β-Si3N4(0001) with 6.0 NH2 and 6.0 NH per nm², band of the bend of NH bonded to Hf and Si (one mode per cell) at the reacting site after the step N-H* + N-Hf(NH2)3* → (N)2Hf(NH2)2* + NH3 (earlier: HfCl4 binds at N-H and loses Cl as HCl, then NH3 replaces the grafted group's Cl with NH2, releasing HCl (three times)), 1.5 nm² cell; PBEsol (remark: such values missed their lab check in r2SCAN+rVV10; the product may have lower forms); harmonic wavenumber: 1004 cm-1
zircon (ZrSiO4), phosphorus–hydrogen defect pair (P_Si–H_i), charge -2, C1 symmetry, local vibrational mode: the 2nd highest of 2, a bend or wag of H across its bond to P; RPBE at r2SCAN's lattice (remark: the structure may be metastable in r2SCAN); harmonic wavenumber: 1441 cm-1
clean Pt(111) surface, band of the symmetric Ru-O stretch of O bonded to Pt and Ru (one mode per cell) at the reacting site after the step RuO4 → RuO3* + O*, 1.1 nm² cell; rev-vdW-DF2 (remark: such values missed their lab check in r2SCAN+rVV10; the product may have lower forms); harmonic wavenumber: 722 cm-1
ferroelectric orthorhombic hafnium oxide, vacancy–hydrogen defect pair (Va_Hf–H_i), charge -1, C1 symmetry, local vibrational mode: the 2nd highest of 3, a bend or wag of H across its bond to O; PBEsol at r2SCAN's lattice; harmonic wavenumber: 1017 cm-1
(101)-oriented alpha-cristobalite SiO2 with 4.9 Q3 Si-OH surface sites per nm², band of the O-H stretch of weakly hydrogen-bonded OH bonded to Si (the higher in wavenumber of 2 such; 2 modes per cell) at the reacting site before the step O-SiMe3* + AlCl3 → O-AlCl2* + SiMe3Cl (earlier: SiMe3(NMe2) binds at O-H and loses NMe2 as HNMe2), 1.6 nm² cell; r2SCAN+rVV10 (remark: such values missed their lab check in r2SCAN+rVV10); harmonic wavenumber (intensity-weighted mean): 3751 cm-1; harmonic wavenumber with D in place of H: 2732 cm-1
Si(100)-(2×1):H with one H bonded to each Si of every dimer, band of the skeletal bend at Mo bonded to three N and Si (mixed with the motion of the slab's own bonds; the lower in wavenumber of 2 such; one mode per cell) at the reacting site after the step Si-H* + Mo(NtBu)2(NMe2)2 → Si-Mo(NtBu)2(NMe2)* + HNMe2, 1.2 nm² cell; rev-vdW-DF2 (remark: the product may have lower forms; less sure, as it couples to atoms that were held); harmonic wavenumber: 308 cm-1
wurtzite gallium nitride, boron–fluorine defect pair (B_Ga–F_i), charge -1, C3v symmetry, local vibrational mode: the 6th highest of 7, 2-fold degenerate, in a phonon gap; r2SCAN (remark: its lab check passed, but had no case like this); harmonic wavenumber: 460 cm-1; harmonic wavenumber (¹⁰B in place of ¹¹B at the defect's B): 464 cm-1
molybdenite (molybdenum disulfide) (#194), carbon–rhenium defect pair (CS–ReMo), 2H polytype, at the measured lattice, charge -1, Cs symmetry, local vibrational mode: the highest of 3, mainly a stretch of Re-C; RPBE; harmonic wavenumber: 620 cm-1
wurtzite AlN (P63mc), B on Al's site next to Ca on Al's site, charge 0, Cs symmetry, local vibrational mode: the highest of 2, mainly a stretch of N-B; RPBE at r2SCAN's lattice; harmonic wavenumber: 1134 cm-1
O/Ru(0001) at θ = 1/4 ML, hcp hollow sites, (2×2), band of the rock of CH3 bonded to O (2 modes per cell) at the reacting site after the step MeOH → OMe* + H* (MeOH dissociates at a bond to H), 1.0 nm² cell; r2SCAN+rVV10 (remark: such values missed their lab check in r2SCAN+rVV10; the product may have lower forms); harmonic wavenumber (intensity-weighted mean): 1150 cm-1; harmonic wavenumber with D in place of H: 897 cm-1
a-InGaZnO4 (6.9 OH/nm²), band of the antisymmetric C-H stretch of CH3 bonded to C (mixed with the antisymmetric C-H stretch of CH2 bonded to C and Zn; 3 modes per cell) at the reacting site before the step O-H* + O-ZnEt* → (O)2Zn* + C2H6 (earlier: ZnEt2 binds at O-H and loses Et as C2H6), 1.2 nm² cell; PBEsol (remark: such values missed their lab check in r2SCAN+rVV10; one small patch, and a learned potential made the glass); harmonic wavenumber (intensity-weighted mean): 2998 cm-1
Ge(100)-(2×1), with one SH and one H on each dimer, and every SH on the same side of the row, band of the S-H stretch of SH bonded to Ge and Hf (one mode per cell) at the reacting site after the step S-H* + HfCl4 → S-HfCl3* + HCl, 1.3 nm² cell; rev-vdW-DF2 (remark: the product may have lower forms); harmonic wavenumber: 2530 cm-1
bare Ir(111), band of the antisymmetric Ru-C stretch of CH bonded to two C and Ru (mixed with the skeletal bend at CH bonded to two C and Ru; the higher in wavenumber of 2 such; 3 modes per cell) at the reacting site after the step Ru(EtCp)2 → C14H17Ru* + H* (Ru(EtCp)2 dissociates at a C-H bond of an ethyl's CH3), 1.0 nm² cell; PBEsol (remark: such values missed their lab check in r2SCAN+rVV10; the product may have lower forms); harmonic wavenumber (intensity-weighted mean): 447 cm-1
Cu2O (cuprous oxide) (#224), nitrogen–vacancy defect pair (NO–VO), charge 0, Cs but nearly C2v symmetry, local vibrational mode: the 3rd highest of 3; RPBE at r2SCAN's lattice (remark: its lab check passed, but had no case like this; may lie within the host's longitudinal optical band); harmonic wavenumber: 666 cm-1
monoclinic zirconia, magnesium–silicon defect pair (MgZr–SiZr), charge -2, C1 symmetry, local vibrational mode: the highest of 3; r2SCAN (remark: its lab check passed, but had no case like this; the structure may be metastable in r2SCAN); harmonic wavenumber: 915 cm-1; harmonic wavenumber (³⁰Si in place of ²⁸Si at the defect's Si): 905 cm-1; harmonic wavenumber (¹⁸O in place of ¹⁶O at an O 1.64 Å from the defect's Si): 897 cm-1
zinc-blende indium phosphide, beryllium–magnesium defect pair (BeIn–MgIn), charge 0, Cs symmetry, local vibrational mode: the 11th highest of 11 found about its light atoms, in a phonon gap; r2SCAN (remark: its lab check passed, but had no case like this; the defect has a further local mode, which wasn't calculated; further local modes may be missing); harmonic wavenumber: 198 cm-1; harmonic wavenumber (²⁶Mg in place of ²⁴Mg at the defect's Mg): 197 cm-1